ordered In0.5Ga0.5N (No. 8), under uniaxial strain of +3% in the [001] direction, other dimensions fixed by PBEsol => hole eff. mass (directional harmonic avg.) 0.147 mₑ, total energy per atom referenced to zero strain 10.19 meV/atom, uniaxial tensile stress (negative in compression) 8.308 GPa
indium aluminum oxide (InAlO3) (No. 12), uniaxial strain ε = +4.5% along [001] by WC (remark: doubtful) => hole eff. mass (directional harmonic avg.) 3.266 mₑ
NaAsF6 (sodium hexafluoroarsenate) (No. 225) by PBE (remark: doubtful) => hole eff. mass (directional harmonic avg.) 6.301 mₑ
BC2P (P2221) by PW91 => hole eff. mass (directional harmonic avg.) 0.305 mₑ
RbBr (rubidium bromide) (No. 225), constrained to the RbI lattice by LDA => hole eff. mass (directional harmonic avg.) 1.465 mₑ
ScAlO3 (scandium aluminate) (No. 8), uniaxial strain ε = -1.6% along [100] by r²SCAN (remark: doubtful) => hole eff. mass (directional harmonic avg.) 1.581 mₑ
YInGeSiO7 (P1), -1% biaxial strain in the (001) plane by PBE (remark: doubtful) => hole eff. mass (directional harmonic avg.) 1.918 mₑ
strontium calcium tin oxide (SrCaSn2O6) (No. 123) by PBEsol (remark: doubtful) => hole eff. mass (directional harmonic avg.) 1.024 mₑ
Mg2TiGeO6 (No. 146), ε_biax = +0.5% in the (0001) plane by PBE => hole eff. mass (directional harmonic avg.) 1.628 mₑ, total energy per atom referenced to zero strain 0.529 meV/atom, half-trace of the in-plane stress tensor (compression negative) 1.957 GPa
TaNbO5 (Cm), -0.75% biaxial strain in the (001) plane by r²SCAN => hole eff. mass (directional harmonic avg.) 1.266 mₑ, total energy per atom referenced to zero strain 0.948 meV/atom, half-trace of the in-plane stress tensor (compression negative) -1.369 GPa
Pb2ZrTiO6 (PZT 50/50) (No. 38), uniaxial strain ε = +2% along [010] by PBE (remark: doubtful) => hole eff. mass (directional harmonic avg.) 0.636 mₑ
ordered In0.25Ga0.75Se (No. 156) by r²SCAN => hole eff. mass (directional harmonic avg.) 0.256 mₑ
Sr3HfTi2O9 (P4/mmm), -0.5% biaxial strain in the (100) plane by PBEsol (remark: doubtful) => hole eff. mass (directional harmonic avg.) 1.237 mₑ
AcCl3 (P63/m) by PBEsol (remark: doubtful) => hole eff. mass (directional harmonic avg.) 1.666 mₑ
Li2CdSnS4 (Pmn21), +2.4% biaxial strain in the (001) plane by PBEsol => hole eff. mass (directional harmonic avg.) 0.567 mₑ, total energy per atom referenced to zero strain 5.630 meV/atom, half-trace of the in-plane stress tensor (compression negative) 1.628 GPa
lead titanium hafnium oxide (Pb2TiHfO6) (No. 123) by r²SCAN => hole eff. mass (directional harmonic avg.) 0.467 mₑ
rubidium bismuth arsenide (Rb6BiAs) (No. 123), at p = 1.5 GPa by PBE+D3(BJ) (remark: doubtful) => hole eff. mass (directional harmonic avg.) 0.882 mₑ
cesium lithium zinc fluoride (CsLiZnF4) (No. 123), at p = 4 GPa by PBE+D3 => hole eff. mass (directional harmonic avg.) 1.429 mₑ
CaPbSn2O6 (P4/mmm) by vdW-DF-C09 (remark: doubtful) => hole eff. mass (directional harmonic avg.) 1.792 mₑ
cubic perovskite barium titanate, uniaxial strain ε = +2% along [111] by PBE (remark: doubtful) => hole eff. mass (directional harmonic avg.) 1.164 mₑ
Mg2SnGeO6 (R3) by LDA => hole eff. mass (directional harmonic avg.) 2.012 mₑ
rutile GeO2 (P42/mnm), +1% biaxial strain in the (001) plane, other dimensions held by PBE => hole eff. mass (directional harmonic avg.) 1.330 mₑ
CHf2O6 (No. 5) by revPBE (remark: doubtful) => hole eff. mass (directional harmonic avg.) 3.810 mₑ
MgCd2ZnO4 (Pm) by PBE+D4 => hole eff. mass (directional harmonic avg.) 0.422 mₑ